Computed values

Compound; Case; Theory; Hirshfeld charge on the CH2 group [e]; Least positive Hirshfeld charge on one C atom that bears no H [e]; Most positive Hirshfeld charge on one C atom that bears no H [e]; Hirshfeld charge on each F atom [e]
gaseous CF3CF=CH2; name: 2,3,3,3-tetrafluoropropene; ωB97X-D3(BJ); 0.05; 0.01; 0.21; -0.06